Sb(0001) on top of ZrO₂(−111) (baddeleyite type) | r2SCAN+rVV10 with HSE06 band edges | electron barrier: 1.52 eV
TiB₂(0001)/Sb₂S₃(100) | r2SCAN+rVV10 with HSE06 band edges (remark: this method failed a lab check: a barrier's change between two metals on one substrate) | electron barrier: 1.41 eV | hole barrier: 0.375 eV
P4/mmm MnAl(001) on P63/mmc GaSe(0001) | r2SCAN+rVV10 with HSE06 band edges (remark: this method failed a lab check: a barrier's change between two metals on one substrate) | electron barrier: 1.31 eV | hole barrier: 0.480 eV
ZrTe₂(0001)/Zn₂SnO₄(011) [spinel (111)], lattice match 2 | r2SCAN+rVV10 with HSE06 band edges (remark: this method failed a lab check: a barrier's change between two metals on one substrate) | electron barrier: 0.129 eV | hole barrier: 2.69 eV